Simulation summary

SrCuNiZn2 in Cmcm by r2SCAN meta-GGA (remark: without LO-TO splitting) => highest zone-center phonon frequency 210 cm⁻¹
In5Al2As5Bi2 in R3m by DFT (PBEsol) (remark: without LO-TO splitting) => highest zone-center phonon frequency 343 cm⁻¹
marcasite-type FeSe2 by r2SCAN meta-GGA (remark: without LO-TO splitting) => highest zone-center phonon frequency 318 cm⁻¹
Ta3NbCo4Ge4 in P-43m, +1% uniaxial strain along [110], other dimensions held by r2SCAN meta-GGA (remark: without LO-TO splitting) => highest zone-center phonon frequency 316 cm⁻¹
Rb5AgO2Te in P4/mmm by HSE06 hybrid DFT (remark: without LO-TO splitting) => highest zone-center phonon frequency 516 cm⁻¹
Au3Ag2In in P-6m2 by DFT (PBEsol) (remark: without LO-TO splitting) => highest zone-center phonon frequency 168 cm⁻¹
W3MoSe2Te6 in P3m1, +2.4% uniaxial strain along [1-100] by r2SCAN+rVV10 (remark: without LO-TO splitting) => highest zone-center phonon frequency 294 cm⁻¹
As2Se3 in P-3m1, +0.8% isotropic strain within the (0001) plane by rVV10 (remark: without LO-TO splitting) => highest zone-center phonon frequency 231 cm⁻¹
BaAuZn2Sn in I4mm by HISS (remark: without LO-TO splitting) => highest zone-center phonon frequency 161 cm⁻¹
Ti2NSb in R3m by DFT (PBEsol) (remark: without LO-TO splitting) => highest zone-center phonon frequency 563 cm⁻¹
Y2CSe in P6_3/mmc by PET-OMAD-S (machine-learned potential) (remark: without LO-TO splitting) => highest zone-center phonon frequency 498 cm⁻¹
Fr2WOCl5 in I4mm, +3% isotropic strain within the (001) plane by PET-MAD-S 1.6 (machine-learned potential) (remark: without LO-TO splitting) => highest zone-center phonon frequency 972 cm⁻¹